DFT results

DFT (LDA) predicts that SnGeTi2O8 (P3) (pressure: 6 GPa) has a hole effective mass m_h* harmonically averaged over directions of 2.623 m0.